First-principles data

| Crystal | Symmetry | Case | Method | Substitution energy [eV] |
|---|---|---|---|---|
| AgAlO2 | Pna21 | Ir substituting for Ag, 1 in 8 | DFT-r2SCAN | 2.90 |
| Y$_{2}$CrMoCSi$_{2}$ | Cm, No. 8 | vanadium at the Cr position, 1 out of 4 | DFT-PBEsol | -0.29 |